At the r2SCAN level, a neutral Ge vacancy (site 2 of 5) in Sn6Ge5Si [P3m1] (36-atom cell) shows a mean outward shift of the defect site's first shell of neighbours of -0.506 Å and a largest shift of a host atom of 2.097 Å.
At the PBEsol level, Co_Y^{0} in Y2CoNiO6 (yttrium cobalt nickel oxide) [R-3] (40-atom simulation cell, with respect to the elemental phases) (remark: doubtful) shows a defect formation energy of 7.64 eV.
At the HSE06 level, the (101) surface of Ba4SnP [P4/mmm] (18.2 Å film) (remark: doubtful: it includes the strain energy of another functional's geometry) shows a surface energy of 0.33 J/m2.
According to vdW-DF3-opt2, Pb_Ga in Mo3GaSe3 (molybdenum gallium selenide) [P63/m] (1 out of 4) has a calculated gap between filled and empty levels of 0.000 eV.